Simulation summary

Calculations on a surface Zr atom (bonded to 6 O, and to N of the adsorbate; 1.6 Å below the adsorbate-free surface's top heavy atom) beside intact adsorbed NF3 on OH-terminated m-ZrO2(-111) (4.5 bridging OH nm⁻²) (coverage 0.75 per nm²) with PBEsol ΔSCF on r²SCAN+rVV10 geometries (remark: its lab check passed, but had no case like this; its calibration, in a metal, may not carry over; at best metastable, as a reacted form is lower; less sure for a transition metal in a compound) yield a Zr 3d5/2 core-level binding energy (CLBE, from the surface's pre-adsorption vacuum level, aligned to one measured peak) of 185.57 eV.